Simulation summary

Formula, Method, Interface energy per unit area [J/m²]
BeTe(110)–Cd interface, r²SCAN, 0.206
ZnSe(110)–Tm interface, r²SCAN, -3.63